With r²SCAN+rVV10, we obtain for the (010) surface plane of ScSb15Br48 (Cm, no. 8) a surface energy σ of 0.22 J m⁻².
Calculations on the (0001) surface plane of Bi2TeSe2 (R3m, no. 160) with r²SCAN+rVV10 yield a surface energy σ of 0.17 J m⁻².
Calculations on the (100) surface of YHf3 (Pm-3m) with r2SCAN yield a surface energy σ of 1.31 J m⁻².
Calculations on the (-111) surface plane of Te17Se12 (P1, no. 1) with r²SCAN+rVV10 (remark: may be polar) yield a surface energy σ of 0.25 J m⁻².
With r²SCAN+rVV10, we obtain for the (0001) surface plane of HfSn2Se4 (R-3m, no. 166) a surface energy σ of 0.13 J m⁻².
Calculations on the (103) surface plane of BaMgBiF (P4/nmm, no. 129) with r²SCAN+rVV10 yield a surface energy σ of 0.67 J m⁻².
With r²SCAN+D4, we obtain for the (10-11) surface plane of Li2HfI6 (R-3, no. 148) a surface energy σ of 0.15 J m⁻².
Calculations on the (110) surface plane of CuZn2GaTe4 (I-42m, no. 121) with r2SCAN yield a surface energy σ of 0.34 J m⁻².
Calculations on the (21-31) surface plane of GdNi2Al3 (P6/mmm, no. 191) with r2SCAN yield a surface energy σ of 1.74 J m⁻².
With r2SCAN, we obtain for the (201) surface of PtGa (P213) a surface energy σ of 1.34 J m⁻².
With r2SCAN, we obtain for the (310) surface plane of Lu2Cu2Sn (P4/mbm, no. 127) a surface energy σ of 1.39 J m⁻².
With r2SCAN, we obtain for the (001) surface plane of BaPtZn (Pnma, no. 62) a surface energy σ of 0.60 J m⁻².
Calculations on the (110) surface plane of RuRh16Pt7 (Cm, no. 8) with r2SCAN yield a surface energy σ of 2.50 J m⁻².
Calculations on the (001) surface plane of Zn2VO4 (Imma, no. 74) with r2SCAN yield a surface energy σ of 0.70 J m⁻².
With r2SCAN, we obtain for the (02-21) surface plane of Ag24TeS7F8 (R3, no. 146) a surface energy σ of 0.41 J m⁻².
Calculations on the (111) surface plane of ScAsS (P4/nmm, no. 129) with r2SCAN yield a surface energy σ of 0.62 J m⁻².
With r2SCAN, we obtain for the (2-1-11) surface plane of Zr2O (P-31m, no. 162) a surface energy σ of 1.84 J m⁻².
With r²SCAN+rVV10, we obtain for the (310) surface plane of RbAu2Bi4 (P4_2/mnm, no. 136) (remark: perhaps lowered by a distortion) a surface energy σ of 0.48 J m⁻².
Calculations on the (210) surface of Ba2Ge2Se5 (Pnma) with r²SCAN+rVV10 yield a surface energy σ of 0.40 J m⁻².
With r2SCAN, we obtain for the (111) surface plane of Zn16Si16Sb31P (C2, no. 5) (remark: may be polar) a surface energy σ of 0.69 J m⁻².
With r²SCAN+U+rVV10, we obtain for the (100) surface plane of VO2(B) (C2/m, no. 12) a surface energy σ of 0.89 J m⁻².
With LDA, we obtain for the (102) surface of CuAgAu2 (P4/mmm) a surface energy σ of 1.29 J m⁻².
With r2SCAN, we obtain for the (110) surface plane of Sc3Tl (Pm-3m, no. 221) a surface energy σ of 1.42 J m⁻².
Calculations on the (331) surface plane of Rb2LiYI6 (Fm-3m, no. 225) with r2SCAN yield a surface energy σ of 0.14 J m⁻².
Calculations on the (013) surface plane of La2Pd5Cu5 (Pmmm, no. 47) with r2SCAN yield a surface energy σ of 1.46 J m⁻².
Calculations on the (10-2) surface of Bi3TeS6 (P21/m) with LDA yield a surface energy σ of 0.26 J m⁻².
With r²SCAN+rVV10, we obtain for the (10-1) surface of KAgHfTe3 (P21/m) a surface energy σ of 0.34 J m⁻².
Calculations on the (301) surface of UPt8 (I4/mmm) with r²SCAN+rVV10 yield a surface energy σ of 1.99 J m⁻².
Calculations on the (20-1) surface of MoGeAs (C2/m) with r2SCAN yield a surface energy σ of 1.18 J m⁻².
With r2SCAN, we obtain for the (10-10) surface plane of hexagonal Laves phase ZrAl2 a surface energy σ of 1.79 J m⁻².
With r2SCAN, we obtain for the (111) surface of TmIr2 (Fd-3m) a surface energy σ of 2.26 J m⁻².
With LDA, we obtain for the (10-10) surface plane of Ti3NbAl2C2 (P3m1, no. 156) a surface energy σ of 2.40 J m⁻².